Computed values

We ran ωB97M-V//ωB97X-D3(BJ) on the gas-phase dissociative electron attachment e⁻ + Se(NH2)(NEt2) → Se(NH2) + NEt2⁻ (remark: not checked against measurements) and found that its thermochemical threshold energy at 0 K is 1.22 eV. When the gas-phase dissociative electron attachment e⁻ + Pt(MeCp)HMe2 → PtHMe2⁻ + MeCp is calculated with B2GP-PLYP-D3(BJ)//ωB97X-D3(BJ) (remark: not checked against measurements), the thermochemical threshold energy at 0 K is 1.58 eV.